{"formula": "free-standing θ-Al2O3(100) slab (C2/m) with 6 cation layers", "case": "indexed on a 11.8 × 2.9 × 5.6 Å cell, at +2% biaxial strain, bare", "xc": "r²SCAN+rVV10", "remark": "not checked against measurements", "mean bond length of O bound to 3 cations (at the surface) [Å]": 1.90, "mean Bader charge of O bound to 3 cations (at the surface) [e]": -1.66}
{"formula": "unsupported 2-cation-layer (111) slab cleaved from ferroelectric o-HfO2 (Pca21)", "case": "polar axis c, with 4 H2O taken up on each face and 1 × (H⁺ taken off on the positive face and H⁺ added on the negative face) per 45 Å² cell", "xc": "r²SCAN+rVV10", "remark": "not checked against measurements", "mean bond length of O bound to 3 cations (at the polarization's positive face) [Å]": 2.12, "mean Bader charge of O bound to 3 cations (at the polarization's positive face) [e]": -1.31, "mean bond length of O bound to 4 cations (at the polarization's positive face) [Å]": 2.16, "mean Bader charge of O bound to 4 cations (at the polarization's positive face) [e]": -1.33, "mean bond length of OH bound to 1 cation (at the polarization's positive face) [Å]": 2.10, "mean Bader charge of OH bound to 1 cation (at the polarization's positive face) [e]": -0.68}
{"formula": "a free-standing (011) film of 8 cation layers cut from polar orthorhombic (Pca21) ZrO2", "case": "polar axis c, at +1.5% biaxial strain, bare, faces named by its polarization as cut", "xc": "r²SCAN+rVV10", "remark": "not checked against measurements; the film left that phase as it relaxed, and what it became depends on the search", "mean bond length of O bound to 3 cations (at the polarization's negative face) [Å]": 2.17, "mean Bader charge of O bound to 3 cations (at the polarization's negative face) [e]": -1.32}
{"formula": "a free-standing (-111) film of 8 cation layers cut from monoclinic (P21/c) Hf0.5Zr0.5O2", "case": "Hf and Zr in alternate planes, with 4 H2O taken up on each face per 44 Å² cell", "xc": "r²SCAN+rVV10", "remark": "not checked against measurements; some molecules are loosely bound and turn easily; sensitive to the arrangement of H", "mean bond length of O bound to 3 cations (at the face with the higher vacuum level) [Å]": 2.13, "mean Bader charge of O bound to 3 cations (at the face with the higher vacuum level) [e]": -1.32, "mean bond length of O bound to 4 cations (at the face with the higher vacuum level) [Å]": 2.18, "mean Bader charge of O bound to 4 cations (at the face with the higher vacuum level) [e]": -1.35, "mean bond length of OH bound to 1 cation (at the face with the higher vacuum level) [Å]": 2.17, "mean Bader charge of OH bound to 1 cation (at the face with the higher vacuum level) [e]": -0.70}
{"formula": "free-standing rutile (P42/mnm) TiO2(110) slab with 4 cation layers", "case": "2×1 cell, with 1 × (O replaced by 2 F) on each face per 38 Å² cell", "xc": "r²SCAN+rVV10", "remark": "not checked against measurements", "mean bond length of O bound to 3 cations (at the surface) [Å]": 1.97, "mean Bader charge of O bound to 3 cations (at the surface) [e]": -1.20}
{"formula": "free-standing wurtzite (P6_3mc) ZnO(11-20) slab with 10 cation layers", "case": "with 2 H2O taken up on each face per 29 Å² cell", "xc": "r²SCAN+rVV10", "remark": "not checked against measurements; sensitive to the arrangement of H", "mean bond length of O bound to 3 cations (at the face with the lower vacuum level) [Å]": 1.93, "mean Bader charge of O bound to 3 cations (at the face with the lower vacuum level) [e]": -1.27, "mean bond length of OH bound to 1 cation (at the face with the lower vacuum level) [Å]": 1.95, "mean Bader charge of OH bound to 1 cation (at the face with the lower vacuum level) [e]": -0.67, "mean bond length of OH bound to 3 cations (at the face with the lower vacuum level) [Å]": 2.04, "mean Bader charge of OH bound to 3 cations (at the face with the lower vacuum level) [e]": -0.66}
{"formula": "isolated slab of 6 cation layers cut parallel to the (100) plane of β-Ga2O3 (space group C2/m)", "case": "indexed on a 12.2 × 3.0 × 5.8 Å cell, 2×1 cell, with 1 × (O added as a peroxide) on each face per 35 Å² cell", "xc": "r²SCAN+rVV10", "remark": "not checked against measurements", "mean bond length of O bound to 3 cations (at the surface) [Å]": 1.91, "mean Bader charge of O bound to 3 cations (at the surface) [e]": -1.27, "mean bond length of peroxide O bound to 1 cation (at the surface) [Å]": 1.90, "mean Bader charge of peroxide O bound to 1 cation (at the surface) [e]": -0.64, "mean bond length of peroxide O bound to 2 cations (at the surface) [Å]": 1.95, "mean Bader charge of peroxide O bound to 2 cations (at the surface) [e]": -0.73}
{"formula": "free-standing (10-11) film of 6 cation layers cut from hexagonal (P-3m1) La2O3", "case": "indexed on a 3.9 × 3.9 × 6.1 Å cell, bare", "xc": "r²SCAN+rVV10", "remark": "not checked against measurements", "mean bond length of O bound to 3 cations (at the surface) [Å]": 2.33, "mean Bader charge of O bound to 3 cations (at the surface) [e]": -1.35, "mean bond length of O bound to 4 cations (at the surface) [Å]": 2.42, "mean Bader charge of O bound to 4 cations (at the surface) [e]": -1.34}